Computed values

Formula, Space group, Theory, Magnetic moment [μB/atom]
SrCN2, "Pnma, no. 62", r²SCAN+rVV10, 0.00